First-principles data

gas-phase reaction WO2I2 → WOI2 + O by r²SCAN-D4//PBE0-D3(BJ) (remark: not checked against measurements) => reaction enthalpy Δ_rH at T = 298 K 694.5 kJ mol⁻¹
the gas-phase reaction Ge(OEt)2 → GeH(OEt) + MeCHO by r²SCAN-D4//PBE0-D3(BJ) (remark: not checked against measurements) => reaction enthalpy ΔH_r at T = 298 K 174.8 kJ mol⁻¹
gas-phase reaction SiMe3Cl + HF → SiMe3F + HCl by ωB97M(2)//PBE0-D3(BJ) => reaction enthalpy ΔH_r at T = 298 K -39.0 kJ mol⁻¹
gas-phase reaction HfCl4 + Si(OOH)(OSiH3)3 → Hf(OOSi(OSiH3)3)Cl3 + HCl, second reactant: a molecular model of a hydroperoxide; surface modeled: silica by PW6B95-D3(BJ)//ωB97X-D3(BJ) (remark: not checked against measurements; the new group bends back onto the metal, which a surface may not allow) => enthalpy change of the reaction at 298 K -41.0 kJ mol⁻¹
gas-phase reaction N(CH3)3 → CH3N(CH2)CH3 + H by r²SCAN-D4//PBE0-D3(BJ) (remark: not checked against measurements) => reaction enthalpy Δ_rH at T = 298 K 365.8 kJ mol⁻¹
gas-phase reaction MoCl5 + SiH(NH2)3 → MoHCl4 + SiCl(NH2)3, second reactant: a molecular model of a hydride on nitride; surface modeled: silicon nitride by PW6B95-D3(BJ)//ωB97X-D3(BJ) (remark: not checked against measurements) => enthalpy change of the reaction at 298 K -54.5 kJ mol⁻¹
gas-phase reaction LaMe3 + NH3 → LaMe2(NH2) + CH4 by CCSD(T)//PBE0-D3(BJ) (remark: not checked against measurements) => reaction enthalpy ΔH_r at T = 298 K -119.6 kJ mol⁻¹
the gas-phase reaction MoO2Br2 + SiF(OSiH3)3 → MoO2BrF + SiBr(OSiH3)3, second reactant: a molecular model of a fluoride; surface modeled: silica by PBE0-D3(BJ)//ωB97X-D3(BJ) (remark: not checked against measurements) => enthalpy change of the reaction at 298 K 63.6 kJ mol⁻¹
the gas-phase reaction HfH4 + NH3 → HfH3(NH2) + H2 by r²SCAN-D4//PBE0-D3(BJ) (remark: not checked against measurements) => reaction enthalpy ΔH_r at T = 298 K -143.2 kJ mol⁻¹
the gas-phase reaction SnBr4 + H2O → SnBr3(OH) + HBr by CCSD(T)//PBE0-D3(BJ) (remark: not checked against measurements) => reaction enthalpy ΔH_r at T = 298 K 71.1 kJ mol⁻¹
gas-phase reaction AlH(CH3)Cl → Al(CH2)Cl + H2 by r²SCAN+rVV10//PBE0-D3(BJ) (remark: not checked against measurements) => reaction enthalpy Δ_rH at T = 298 K 296.4 kJ mol⁻¹
gas-phase reaction MoI4 → MoI3 + I by rev-vdW-DF2//PBE0-D3(BJ) (remark: not checked against measurements) => reaction enthalpy Δ_rH at T = 298 K 251.4 kJ mol⁻¹